DFT results

When 1/6[112̄](111) slip in cubic ruthenium metal (Ru) (#225) (slip on the plane next to an existing intrinsic fault, twin nucleation) is calculated with PBEsol on r²SCAN geometries (remark: not checked against measurements), the unstable stacking-fault energy with the perfect crystal as zero, atoms relaxed only normal to the slip plane is 241 mJ/m² and the generalized stacking fault energy (GSFE) at the end of the slip path, referenced to the perfect crystal, relaxed only normal to the fault plane is -403 mJ/m². We ran HSE06 on r²SCAN geometries on 1/2[11̄0](111) slip in cubic aluminum nitride (AlN) (#216) (shuffle-set slip) (remark: not checked against measurements) and found that its unstable stacking energy, atoms relaxed only perpendicular to the fault plane is 2678 mJ/m². When [100](001) slip in cubic cobalt disilicide (CoSi₂) (#225) (cut at d = 1.29 Å, normal strain ε_⊥ = −3% (tension positive), with the work term of the constant normal stress included) is calculated with DFT-r2SCAN (remark: not checked against measurements), the unstable stacking energy, atoms relaxed only perpendicular to the fault plane is 2398 mJ/m², the fractional slip displacement at the energy maximum, relaxed only along the plane normal is 0.25 and the maximum restoring stress, relaxation along the plane normal only is 27.63 GPa. When 1/6[112̄](111) slip in cubic aluminum antimonide (AlSb) (#216) (glide-type plane, not shuffle) is calculated with DFT-r2SCAN (remark: not checked against measurements), the unstable stacking energy, atoms relaxed only perpendicular to the fault plane is 1130 mJ/m², the fractional slip displacement at the energy maximum, relaxed only along the plane normal is 0.5, the maximum restoring stress, relaxation along the plane normal only is 14.79 GPa and the γ-surface energy at the full slip vector, atoms relaxed only perpendicular to the slip plane is 31.0 mJ/m². When slip by 1/2[1-10] on (111) in SiC (F-43m) (in the shuffle set, with 10×10²⁰ free holes per cm³) is calculated with DFT-r2SCAN (remark: not checked against measurements), the unstable stacking fault energy γ_usf with in-plane relaxation also allowed is 3723 mJ/m² and the normalised shear displacement at the peak of the γ-line, relaxed laterally and along the normal is 0.5. We ran DFT-r2SCAN on slip by 1/2[1-10] on (111) in CdTe (F-43m) (in the shuffle set, under 2% compressive biaxial strain in the plane) (remark: not checked against measurements) and found that its unstable stacking energy, atoms relaxed only perpendicular to the fault plane is 445 mJ/m², its fractional slip displacement at the energy maximum, relaxed only along the plane normal is 0.5 and its maximum restoring stress, relaxation along the plane normal only is 3.34 GPa. We ran LDA on r²SCAN geometries on slip by 1/2[1-10] on (111) in GaSb (F-43m) (in the shuffle set, with 2×10²⁰ free holes per cm³) (remark: not checked against measurements) and found that its unstable stacking fault energy γ_usf with in-plane relaxation also allowed is 836 mJ/m². When 1/3[11̄00](0001) slip in hexagonal gallium(III) nitride (GaN) (#186) (glide set, n-type, free carriers 10×10²⁰ /cm³) is calculated with DFT-r2SCAN (remark: not checked against measurements), the unstable stacking energy, atoms relaxed only perpendicular to the fault plane is 1878 mJ/m², the fractional slip displacement at the energy maximum, relaxed only along the plane normal is 0.5, the maximum restoring stress, relaxation along the plane normal only is 32.89 GPa and the γ-surface energy at the full slip vector, atoms relaxed only perpendicular to the slip plane is 35.2 mJ/m². When 1/2[11̄0](111) slip in cubic gallium(III) phosphide (GaP) (#216) (shuffle set, 2% biaxial tensile strain in the slip plane) is calculated with HSE06 on r²SCAN geometries (remark: not checked against measurements), the unstable stacking fault energy γ_usf with in-plane relaxation also allowed is 1504 mJ/m². We ran LDA on r²SCAN geometries on 1/2[11̄0](110) slip in cubic niobium(IV) carbide (NbC) (#225) (remark: not checked against measurements) and found that its unstable stacking energy, atoms relaxed only perpendicular to the fault plane is 1772 mJ/m². When slip by [001] on (100) in NiGa (Pm-3m) is calculated with PBEsol on r²SCAN geometries (remark: not checked against measurements), the unstable stacking energy, atoms relaxed only perpendicular to the fault plane is 813 mJ/m². When slip by 1/6[11-2] on (111) in GaAs (F-43m) (in the glide set, beside an intrinsic fault, as in twinning) is calculated with PBEsol on r²SCAN geometries (remark: not checked against measurements), the unstable stacking-fault energy with the perfect crystal as zero, atoms relaxed only normal to the slip plane is 1321 mJ/m² and the generalized stacking fault energy (GSFE) at the end of the slip path, referenced to the perfect crystal, relaxed only normal to the fault plane is 44.2 mJ/m². We ran HSE06 on r²SCAN geometries on 1/2[11̄0](111) slip in cubic zinc telluride (ZnTe) (#216) (shuffle-type slip, interplanar direction compressed by 3%, energy counted with the work against the fixed normal stress) (remark: not checked against measurements) and found that its unstable stacking fault energy γ_usf with in-plane relaxation also allowed is 638 mJ/m². When slip by 1/6[11-2] on (111) in BAs (F-43m) (in the glide set, with 2×10²⁰ free holes per cm³) is calculated with HSE06 on r²SCAN geometries (remark: not checked against measurements), the unstable stacking energy, atoms relaxed only perpendicular to the fault plane is 2515 mJ/m² and the γ-surface energy at the full slip vector, atoms relaxed only perpendicular to the slip plane is 51.8 mJ/m². We ran PBEsol on r²SCAN geometries on 1/3[1̄21̄0](101̄0) slip in hexagonal indium(III) arsenide (InAs) (#186) (narrowly spaced planes, interplanar spacing 1.24 Å) (remark: not checked against measurements) and found that its unstable stacking energy, atoms relaxed only perpendicular to the fault plane is 1468 mJ/m². We ran RPBE on r²SCAN geometries on 1/3[11̄00](0001) slip in hexagonal zirconium (Zr) (#194) (stretched by 3% perpendicular to the plane, with the work term for that constant stress included) (remark: not checked against measurements) and found that its unstable stacking energy, atoms relaxed only perpendicular to the fault plane is 267 mJ/m² and its γ-surface energy at the full slip vector, atoms relaxed only perpendicular to the slip plane is 214 mJ/m².